Calculated properties

Compound & Case & Theory & Remark & Smallest interatomic distance between non-bonded adsorbate O and surface Ti atoms [Å] \\
\hline
adsorption of W(CO)$_6$ on fluorinated anatase TiO$_2$(101) bearing 5.2 terminal and 5.2 bridging F per nm² & undissociated, 0.86 molecules/nm² & r2SCAN+rVV10 & the gap nearly closes, so it's sensitive to the cell and method & 3.67 \\